DFT results

Calculations on rock salt AsSc (+2% biaxial strain in the (001) plane, other dimensions held) with LDA yield a mean density of states in a window of roughly ±0.2 eV centred on EF of 0.139 states/eV per atom, a strain-induced change in total energy of 11.58 meV per atom and an avg. in-plane stress (+ = tension) of 4.688 GPa.

With r2SCAN, we obtain for CHfN2W2 (space group #156) (at 12 GPa) a mean density of states in a window of roughly ±0.2 eV centred on EF of 0.392 states/eV per atom.